Computed values

compound; symmetry; case; method; remark; result
ionizing electron–TeO(OH)2 collision in the gas phase that yields the TeO(OH) cation, a neutral OH fragment and 2 free electrons; -; -; r2SCAN-D4//ωB97X-D3(BJ); not checked against measurements; thermochemical threshold at 0 K 11.82 eV
In2O3 in the amorphous state; -; "O atom (bonded to 3 In; 3.27 Å from the defect) at an O vacancy (charge 0; the missing O was bonded to 3 In; nearest metals In at 1.5 Å, In at 1.8 Å, In at 3.0 Å, In at 3.6 Å and In at 3.7 Å)"; r²SCAN; "such values missed their lab check; a learned potential made the glass"; "nuclear quadrupole coupling constant C_Q of ¹⁷O 4.91 MHz; asymmetry parameter of the nuclear quadrupole interaction 0.58"
NiAl (CsCl structure) Σ3 (111)[1-10] STGB containing Mn substituted for Al; -; 1.76 solute atoms per nm²; RPBE; not checked against measurements; minimum E_seg with respect to an equivalent bulk NiAl site (negative if bound) -0.06 eV
Ru(CO)5* → Ru(CO)4* + CO* on Ru(0001); -; -; rev-vdW-DF2; "it probably has a faster way to split; a reactant or product has no intact minimum"; "d_TS(Ru-O), breaking bond 2.89 Å; absolute value of the transition-state imaginary frequency, frozen slab 55 cm^-1; net atomic Bader charges summed over the adsorbate in the transition state -1.34 e"
amorphous multicomponent oxide with In, Ga and Zn cations in a mole ratio of 10:1:1; -; "In atom (bonded to 6 O; to 5 O without the defect; 3.14 Å from the defect) at interstitial H (charge -1; as a hydroxyl; nearest metals In at 2.4 Å, In at 2.5 Å, In at 2.5 Å, In at 2.6 Å and In at 3.1 Å)"; r²SCAN; "such values missed their lab check, which had only other elements; a learned potential made the glass; it may ionize in a larger cell; metals trap two of the electrons, and in HSE06 such forms are almost never as stable as charge +1; includes a lasting rearrangement of the glass; the sign means little, as η is near 1"; "¹¹⁵In NMR quadrupolar coupling parameter C_Q -224 MHz; asymmetry parameter of the nuclear quadrupole interaction 0.95"
pseudomorphic Re film on Al(110); -; 2 monolayers; r2SCAN+rVV10; -; "work function (WF) 4.99 eV; min. distance, first deposited layer to substrate aluminum atoms 2.72 Å; abs(m_s) per atom in the topmost layer, Hirshfeld partitioning 0.00 μ_B; E_d − E_F of the surface layer -0.60 eV"
hydroxylated α-Al2O3(0001), with 15.3 bridging OH per nm²; -; "Cl atom (in Cl3Ti; bonded to Ti; accepting an H bond from O; Cl-Ti 2.34 Å) of the adsorbed product of the step O-H* + TiCl4 → O-TiCl3* + HCl, coverage 0.73 per nm²"; r2SCAN ΔSCF on r2SCAN+rVV10 geometries; "not checked against measurements; the product may have lower forms"; "chemical shift ΔE_b of the chlorine 2p3/2 binding energy relative to chlorine bonded to titanium in TiCl4 vapour -4.00 eV; Cl 2p3/2 CLS in the initial-state approximation, relative to Cl bonded to Ti in isolated TiCl4 molecules -3.10 eV; final-state component ΔE_final of the Cl 2p3/2 shift from Cl bonded to Ti in TiCl4 gas -0.90 eV"
perovskite-type SrTiO3 co-doped on the Ti sublattice with 1 Zn and 2 Nb per 8 formula units; -; lowest arrangement found, stress-free, space group P1; r2SCAN+rVV10; "not checked against measurements; functionals give different space groups"; "proportion of the valence band edge derived from oxygen states 0.72; proportion of the valence band edge derived from zinc states 0.23; Ti contribution to the conduction band minimum 0.72; Nb contribution to the conduction band minimum 0.20; O contribution to the conduction band minimum 0.07"
cyclo[C(CH2CH3)CH2CH2CH2CH2] adsorbed on Mo(110); -; -; RPBE//rev-vdW-DF2; the same calculation in rev-vdW-DF2 missed its lab check; formation energy ΔE_f with respect to gaseous CH4 and H2 6.92 eV
Ge; -; Cr_Ge defect, net spin 2 μB at charge 0 and 3 μB at charge -1; HISS; "may be a broken-symmetry spin state; such values missed their lab check"; emission FWHM at 0 K for hole capture in charge state -1 0.09 eV
Ir(CH2CHCH2)3 adsorbed on Si-terminated IrSi(011) (axes b < a < c); -; -; rev-vdW-DF2; -; "ΔZPVE on adsorption 0.03 eV; net QTAIM charge on the adsorbate -0.57 e; adsorbate-induced work function change, one adsorbate per 1.57 nm² -0.85 eV; largest harmonic frequency of the adsorbed species 3126 cm^-1"
polar orthorhombic (Pca21) ZrO2 with Y on 6.25% of the cation sites, Sc on 6.25% of the cation sites and compensating vacancies on 3.12% of the O sites; -; stress-free, one quasi-random Zr28Y2Sc2O62 cell; r2SCAN+rVV10; a more distorted form of the stress-free polar phase is lower; "CN_eff(O) 3.4; average bond length of O 2.145 Å"
zinc-blende InP; F-43m; O on P's site, charge 0, spin 1/2, about Td symmetry, nucleus: In with 1 O at 2.31 Å and 3 P at 2.58 to 2.59 Å, 2.31 Å from the atom with the most spin, mean of 4 alike; r2SCAN on HSE06 geometries; -; spin-up minus spin-down electron count in the atom's Voronoi cell 0.083 electrons
the first transition state in the aqueous cleavage of the Si-H bond of Si(NH2)3-H (a cluster model of hydrogen-rich nitride or polysilazane) by water; -; "3 further explicit waters, in pure water, associative path; at this point: Si-O forms and H transfer"; B3LYP-D4/C-PCM; -; "r(Si–H_leaving) 1.488 Å; imag. freq. (abs. value) 98 cm^-1; silicon–oxygen separation along the forming bond 2.458 Å; attack angle relative to the bond to the leaving group 174 degrees"
W (110), bare; -; "reaction MoOF4 → MoF4* + O* at a full inhibitor layer of acetylacetone (enol) (bound by Hacac → C5H7O2* + ½ H2; 2.7 per nm²), 1.48 nm² cell, gas at 10 Pa"; transition-state theory on r2SCAN+rVV10; "not checked against measurements; from a constrained structure, not a true saddle; the adsorbed precursor is ionized, so this holds only at about one per cell; the product can fall back, so it assumes a further step that takes 1 s; with estimated vibrations"; "log10 of the net rate per site in s⁻¹ at 250 °C, ignoring competing reactions -4.0; log10 of the net rate per site in s⁻¹ at 400 °C, ignoring competing reactions -3.4; log10 of the net rate per site in s⁻¹ at 550 °C, ignoring competing reactions -4.1"
gas-phase reaction IrCp(CO)(SMe2) → IrCp(SMe2) + CO; -; -; a collision-limit estimate on ωB97M(2)//PBE0-D3(BJ); "not checked against measurements; a ground state's spin is unsure"; "log₁₀ of the upper-bound high-pressure-limit rate coefficient in s⁻¹ at 200 °C -12.5; log₁₀ of the upper-bound high-pressure-limit rate coefficient in s⁻¹ at 300 °C -7.1; log₁₀ of the upper-bound high-pressure-limit rate coefficient in s⁻¹ at 400 °C -3.2"